crystal  space group  theory  net magnetic moment [μB per atom]
Y3O3(OH)Se  C2  optB86b-vdW  0.00
Ag23Hg(CO4)(AsO4)7  P1  r2SCAN  0.00
Co3NaO6  C2/m, monoclinic  r2SCAN+U+rVV10  0.00
monoclinic wolframite-type CuWO4  P2/c  r2SCAN+U  0.00
InBO3  P6322, hexagonal  HSE06  0.00
Y5CSe4  I4/m, tetragonal  r2SCAN  0.00
TlLaO2  R-3m  r2SCAN  0.00
CsSiTe2  I-42m  r2SCAN  0.00